Simulation summary

Compound; System; Theory; Remark; Largest F–Nb–O bond angle [°]
gaseous NbF4(OiPr)⁺; doublet, cation of: tetrafluoro(isopropoxo)niobium; ωB97X-D3(BJ); the ion is at best metastable; 173